Simulation summary

According to HSEsol, tetragonal Mg2YSi2 (P4/mmm, No. 123) (-1.6% biaxial strain in the (001) plane) (remark: without LO-TO splitting) has a highest Γ-point phonon frequency of 498 cm-1. At the vdW-DF2 level, orthorhombic In3GaN2As2 (Amm2, No. 38) shows an electronic density of states near the Fermi level (within about 0.2 eV) of 0.218 states/eV per atom. At the PBEsol level, monoclinic Y4HfZrZn6 (C2/m, No. 12) shows a cell volume per atom of 20.2 Å³/atom. At the HSE06 level, cubic LiPbSb (F-43m, No. 216) shows a cell volume per atom of 31.5 Å³/atom. According to HSE12, tetragonal NaAlSiSe4 (I-4, No. 82) has a calculated energy band gap of 4.13 eV. According to PBEsol, RhCu4 (I4/m) has a heat of formation of 0.04 eV per atom. According to PBEsol+D3(BJ), trigonal Al2BP2As (P3m1, No. 156) (-0.5% biaxial strain in the (10-10) plane) has a calculated energy band gap of 0.96 eV. At the LDA level, rhombohedral YAgOS (R-3m, No. 166) shows a cell volume per atom of 16.4 Å³/atom.